Computed values

compound & symmetry & system & functional & remark & result & experimental value \\
\hline
K$_2$TeI$_6$ & #148 & - & TASK & - & harmonic average of the effective mass of holes over crystal directions 1.834 m_e & - \\
Pd$_2$Si & #225 & - & vdW-DF3-opt1 & - & formation enthalpy -0.60 eV/atom & Pd2Si (P-62m): formation enthalpy -240.2 kJ/mol \\
Cu$_4$Ge & #125 & - & r²SCAN & - & mass density 8.110 g cm⁻³; average nearest-neighbour interatomic distance 2.407 Å; cell length a 5.064 Å; unit cell dimension c 5.219 Å; ⟨d⟩ from the Cu site to its 10 NNs 2.576 Å & - \\
In4GaP5 & I-4 & - & GGA-PBEsol & - & calculated minimum direct band gap 0.761 eV & Ga0.2In0.8P (alloy, F-43m): band gap 1.54 eV (single crystal, 300 K, direct, absorption) \\
KS$_3$ & #5 & - & HSE & doubtful: it includes the strain energy of another functional's geometry & formation enthalpy -0.52 eV/atom & - \\
HfTi$_2$PdNi$_3$P$_4$ & #6 & +2% biaxial strain in the (001) plane, other dimensions held & r²SCAN & - & average nearest-neighbour interatomic distance 2.366 Å; shortest Pd–neighbor distance in the first coordination shell 2.424 Å; maximum distance from Pd to its first-shell neighbors 3.058 Å & - \\
Mg$_8$Si$_3$GeO$_{16}$ & #6 & - & mTASK & - & calculated minimum direct band gap 6.938 eV & - \\
Bi-IV & #64 & +3% uniaxial strain along [001] & r²SCAN & doubtful & electronic density of states near the Fermi level (within about 0.2 eV) 0.559 states/eV per atom & - \\
Au$_4$MnSe$_4$ & #121 & - & PBEsol+DMFT & - & largest screened d-shell local moment in the paramagnetic phase 4.092 Bohr magnetons; max. d-shell μ$_{inst}$ 4.172 Bohr magnetons & - \\
Na₅CoSeO₂ & P4/mmm & - & HSE & doubtful: it includes the strain energy of another functional's geometry & formation enthalpy -1.27 eV/atom & - \\
ZrRuSb & #157 & - & r²SCAN & - & mass density 9.069 g cm⁻³; average nearest-neighbour interatomic distance 2.711 Å; cell length a 6.821 Å; unit cell dimension c 4.281 Å; ⟨d⟩ from the Sb site to its 9 NNs 2.838 Å & - \\
SnHg3S4 & P-43m & - & BLYP & - & c$_{44}$ 5.92 GPa; polycrystalline Poisson's ratio ν (Hill average) 0.420; aggregate compressional wave velocity V$_P$ 2.825 km s⁻¹; polycrystalline transverse sound velocity 1.047 km s⁻¹; Θ$_D$ (elastic) 113.0 K & - \\